Calculated properties

Task: estimate the MACE-MPA-0+D3(BJ) (machine-learned potential) result for ordered In0.5Ga0.5Sb (P3m1).
Answer: shear modulus (Hill average) 21.41 GPa, Young's modulus (Hill average) 55.97 GPa, elastic constant C11 77.38 GPa, elastic constant C12 38.73 GPa, elastic constant C13 27.09 GPa and elastic constant C33 94.74 GPa

Task: estimate the TPSS result for clinopyroxene magnesium metagermanate (at p = 1.5 GPa).
Answer: hole mass (harmonic mean over directions) 2.086 m_e

Task: estimate the PBE result for La4LuSc3O12 (P-1) ([010]–[100] shear strain: +3%).
Answer: mean electron effective mass 1.39 electron masses

Q: What does SevenNet-0 (machine-learned potential) give for HfPtS2Se2 (P2/m) (remark: doubtful: it includes the strain energy of another functional's geometry)?
A: The formation energy is -0.9 eV per atom.

Task: estimate the PET-OMat-S (machine-learned potential) result for ordered Hf0.2Ti0.8N (I4/m).
Answer: lowest optical phonon at the zone centre (negative if imaginary) 157.4 cm⁻¹

Q: What does PBEsol give for In2Ga3Al3N8 (Pm) (-1% biaxial strain parallel to (001))?
A: The mean electron effective mass is 0.19 electron masses.

Q: What does PBE give for CsSnI2Br perovskite (P4/mmm) (-1% uniaxial strain parallel to [100]) (remark: doubtful: the gap is so narrow that the bands may be crossed or inverted)?
A: The calculated band gap is 0.1 eV.
When unstrained CsSnI2Br (phase not stated) is measured, the optical gap is 1.37 eV (Tauc plot).

Task: estimate the PBEsol result for Li3VTe4 (Pm-3m).
Answer: net magnetic moment 0.5 μB per atom

Q: What does CHGNet 0.3.0 (machine-learned potential) give for Hf3NbO8 (Amm2) (+1.5% biaxial strain parallel to (001))?
A: The volume is 11 Å³ per atom.

Q: What does r2SCAN0 give for SnLa2TiO6 (R-3)?
A: The calculated smallest direct gap is 3.179 eV.

Q: What does PBE+SOC give for ordered TaW0.5Mo1.5 (Amm2)?
A: The calculated band gap is 0.0 eV.

Q: What does SevenNet-0 (machine-learned potential) give for RbThCuS3 (Cmcm)?
A: The formation energy is -1.5 eV per atom.

Task: estimate the PBE0@PBE result for Cd2PI (R3m).
Answer: calculated smallest direct gap 1.490 eV

Q: What does WC give for MgTa2O6 (P42/mnm) (remark: doubtful: it includes the strain energy of another functional's geometry)?
A: The formation energy is -2.9 eV per atom.

Task: estimate the PBEsol result for InGaZnO4 (indium gallium zinc oxide) (R3m) (+2% uniaxial strain parallel to [11-20]).
Answer: mean electron effective mass 0.19 electron masses
As measured, unstrained InGaZnO4 (amorphous) has an electron mass of 0.34 m_e.

Task: estimate the PBEsol result for ordered Mg0.5Zn0.5Se (Cm) (+1.2% uniaxial strain parallel to [001]).
Answer: calculated band gap 1.7 eV